## intermetallic WMo8Pt3 (P2/m), Pt_Mo^0 defect (site 5 of 5), 24-site supercell
DFT-r2SCAN results
average displacement of first-nearest-neighbor atoms away from the defect site: -0.006 Å
largest displacement magnitude among host-lattice atoms: 0.075 Å

## MoSTe, two-dimensional structure
r2SCAN+rVV10 results
ionization potential: 5.4 eV